* hexagonal AgCN (space group P6mm): MGGAC electron effective mass 0.45 m0